According to PBEsol ΔSCF on HSE06+D3(BJ) geometries, an O atom (bonded to 4 Hf at 2.09 to 2.69 Å; 2.7 Å from the defect's centre; 3.4 Å into the amorphous HfO2 from the interface) at an O dangling bond (backed by one Hf) (charge -1; 2.0 Å into the amorphous HfO2 from the interface) in a stack of a-HfO2 on monolayer WS2 (remark: atoms' shifts narrowly missed their lab check; one small model of the interface) has a ΔEB(O 1s) relative to the same atom in the defect-free system of -0.22 eV, an initial-state O 1s binding energy shift relative to the same atom in the defect-free structure of -0.20 eV and a ΔEB^final(O 1s), screening term only, vs. the same atom without the defect of -0.02 eV. According to LDA on r2SCAN+rVV10 geometries, an M-phase (P21/c) HfO2 (111) film with 6 layers of metal ions and vacuum on both sides (without passivation, 1 Al at Hf sites and 1 H interstitials per 49 Å² cell, dopants in the outermost cation layer) (remark: the same calculation in r2SCAN+rVV10 missed its lab check) has an Al segregation energy with respect to the middle of the slab (negative values favor segregation) of -1.005 eV per Al. At the ωB97M-V/SMD//B3LYP-D4 level, the aqueous reaction between H3PO4 and Si(OH)F2-CH2SiH3 (a cluster analogue of SiC or SiCO) that breaks the Si–C linkage (extra explicit waters: 3, etchant: 1 M, mechanism: associative) (remark: this method missed its lab check) shows a G_rel of the reactant complex (RC) at 25 °C, with the infinitely separated reactants set to zero of 18.6 kJ mol⁻¹, an activation free energy from the separated reactants to the first transition state (Si–O bond formation) at 25 °C of 35.9 kJ mol⁻¹, a Gibbs energy of the addition intermediate at 25 °C measured from the isolated reactants of 33.6 kJ mol⁻¹, a Gibbs free energy of TS2 (Si–C bond cleavage with 2 H transfers) relative to the separated reactants at 25 °C of 164.0 kJ mol⁻¹ and a relative Gibbs energy of the post-reaction complex (25 °C, separated reactants as zero) of -51.2 kJ mol⁻¹. According to r2SCAN meta-GGA, a Ga atom (bonded to 4 O; 3.78 Å from the defect) at an O vacancy holding one H (charge -1; as H on metal; the missing O was bonded to 3 Ga; nearest metals Ga at 1.5 Å, Ga at 1.9 Å, Ga at 2.0 Å, Zn at 2.5 Å and Zn at 3.4 Å) in amorphous Ga-Zn oxide (Ga:Zn = 1:2) (remark: such values missed their lab check; a learned potential made the glass; it may ionize in a larger cell; metals trap two of the electrons, and in HSE06 such forms are almost never as stable as charge +1) has a ⁷¹Ga QCC (C_Q) of -18.7 MHz and an asymmetry ηQ of the quadrupole coupling tensor of 0.88. At the RPBE//rev-vdW-DF2 level, PF3 adsorbed on silicon-terminated IrSi(011) (lattice axes b < a < c) with a precoverage of 16.5 Si per nm² (cell cross-section 1.57 nm^2) (remark: the same calculation in rev-vdW-DF2 missed its lab check on clean surfaces) shows an E_ads (negative if bound) of 0.17 eV. According to r2SCAN meta-GGA, a metal with a share of the trapped electrons at an O vacancy (charge 0) in amorphous oxide of In and Ga in the atomic ratio 1:2 (remark: such values missed their lab check, which had only other elements; a learned potential made the glass; some sites may ionize in a larger cell; some sites include a lasting rearrangement of the glass) has a 25-site mean of the magnitude of C_Q = eQV_zz/h for In-115 where the atom in question is In of 298 MHz, a minimum magnitude of the ¹¹⁵In quadrupolar coupling constant C_Q over 25 In sites of 96 MHz, a largest ¹¹⁵In NMR quadrupolar coupling magnitude C_Q among 25 sites where the atom in question is indium of 492 MHz, a 1σ scatter of absolute ¹¹⁵In C_Q values over 25 sites occupied by In of 100 MHz, an average absolute ¹¹⁵In quadrupole coupling constant C_Q for the 5 sites where In is bonded to 3 O of 365 MHz and an average absolute ¹¹⁵In quadrupole coupling constant C_Q for the 14 sites where In is bonded to 4 O of 270 MHz. According to r2SCAN+rVV10//rev-vdW-DF2, Co(acac)2(a) + O(a) = Co(acac)(a) + CH3C(O)2CHC(CH3)O(a) on Co(0001) (acac: acetylacetonate) (remark: the same calculation in rev-vdW-DF2 missed its lab check; its magnetic state may differ from rev-vdW-DF2's; only an estimate, as no saddle converged) has an Ea relative to separately adsorbed reactants of 2.23 eV. At the r2SCAN meta-GGA level, In on Ge's site next to interstitial Li in diamond-cubic Ge (Fd-3m) (in its lowest form at each charge) shows a relaxation volume of the defect with charge 0 of 18.0 Å3, a dE_f/dε for biaxial strain in the (001) plane, tension positive, q = 0 of -105 meV/%, a strain sensitivity of the defect formation energy under [110] uniaxial tensile stress, signed minimum over orientations (q = 0) of -58 meV/% and a highest slope of formation energy vs. tensile strain among defect orientations, uniaxial stress along [110], charge 0 of -45 meV/%.